the reaction SiCl2CH3* → SiClCH3* + Cl* on Si-terminated IrSi(011) (axes b < a < c) / r²SCAN+rVV10//rev-vdW-DF2 (remark: not checked against measurements) / reaction energy (each species adsorbed separately) -0.64 eV
a-MoO3 surface (4.1 OH nm⁻²) representing the native oxide of molybdenum, reaction O-[C3H9Si]* + Hf(NMe2)4 → O-Hf(NMe2)3* + [C3H9Si]NMe2 (Hf(NMe2)4 = tetrakis(dimethylamido)hafnium) at a full inhibitor layer of (dimethylamino)trimethylsilane (bound by SiMe3(NMe2) + H* → SiC3H9* + C2H7N; 2.7 per nm²), less one molecule per cell,, 1.46 nm² slab cell, gas phase at 10 Pa / transition-state theory on rev-vdW-DF2//r²SCAN+rVV10 (remark: not checked against measurements; a structure isn't fully relaxed; from a constrained structure, not a true saddle; its electronic state is in doubt; may be too low, as electrons probably enter the slab's coarsely sampled conduction band; one patch of a glass that a learned potential made; with estimated vibrations) / log10 of the net rate per site in s⁻¹, ignoring competing reactions (150 °C) -25.0 / log10 of the net rate per site in s⁻¹, ignoring competing reactions (250 °C) -20.9 / log10 of the net rate per site in s⁻¹, ignoring competing reactions (350 °C) -18.1
amorphous InGaZnO4 of low density (5.24 g/cm³), In atom (bonded to 6 O at 2.08 to 2.63 Å), defect-free, quenched sample 1 / LAK on r²SCAN geometries (remark: such values missed their lab check, which had only other elements; a learned potential made the glass; the sign means little, as η is near 1) / quadrupole coupling C_Q of ¹¹⁵In 206 MHz
Cu adatom on free-standing monolayer 2H-MoSe2 / rev-vdW-DF2 (remark: not checked against measurements) / binding energy of the free neutral atom to the sheet (positive if bound) 1.26 eV
L12 Al3Sc(111)/L12 Al3Sc(111) interface with 8.1 × 10¹⁴ Si atoms/cm², listed from the bottom up, close-packed rows parallel, the two leads twinned / r²SCAN + Landauer transport (remark: this method missed its lab check on sharp joins of pure metals; an idealized interface) / specific resistance 0.981 fΩ m² / mean electron reflection probability 34.6 % / Landauer conductance per area 0.3528 ×10¹⁵ S/m²
the gas-phase dissociative electron attachment e⁻ + ZnCpEt → ZnEt + Cp⁻ / ωB97M-V//ωB97X-D3(BJ) (remark: not checked against measurements) / thermochemical threshold energy at 0 K 1.28 eV
Si (Fd-3m) with C on 1.56% of the Si sites (7.7×10²⁰ cm⁻³), periodic array of neutral dopants, at the undoped r2SCAN lattice / r²SCAN / mean linear lattice strain if the cell were freed -0.622 % / linear lattice strain per dopant density -8.02 Å³
stage-1 rubidium graphite, r²SCAN geometry, a < b < c setting / PBEsol + Boltzmann transport with a constant mean free path (remark: the same calculation in r2SCAN missed its lab check; so anisotropic that a polycrystal's value can lie far from the mean) / ordinary weak-field Hall coefficient at 295 K (negative if electron-like) (field along a) -11.8 ×10⁻¹⁰ m³/C / ordinary weak-field Hall coefficient at 295 K (negative if electron-like) (field along b) 0.005 ×10⁻¹⁰ m³/C / ordinary weak-field Hall coefficient at 295 K (negative if electron-like) (field along c) 1.07 ×10⁻¹⁰ m³/C / ordinary weak-field Hall coefficient at 295 K (negative if electron-like) (averaged over directions) -3.56 ×10⁻¹⁰ m³/C